DFT results

Formula, Symmetry, Functional, Result
Co2ZnIn5, P42/m, r²SCAN, ΔH_f -0.04 eV atom⁻¹
monoclinic Ba6IrAg2Au, P21/c, r²SCAN, EFG tensor eigenvalue V_zz for Ag 2.81 ×10²¹ V/m²; quadrupole asymmetry parameter for silver 0.99